Computed values

a-InGaZnO4 (cooling rate 270 K/ps), Ga atom (with a share of the trapped electrons; neighbours O at 1.84, 1.96 and 1.99 Å; nearest metal Ga at 2.46 Å; 3.64 Å from the defect) at interstitial H (charge -1; as a hydroxyl; nearest metals Zn at 2.6 Å, In at 2.6 Å, In at 2.7 Å, Ga at 3.0 Å and In at 3.4 Å) by HSE06 on r2SCAN geometries (remark: such values missed their lab check; a learned potential made the glass; metals trap two of the electrons, and in HSE06 such forms are almost never as stable as charge +1) → quadrupole coupling C_Q of ⁷¹Ga 23.2 MHz, field-gradient asymmetry η 0.21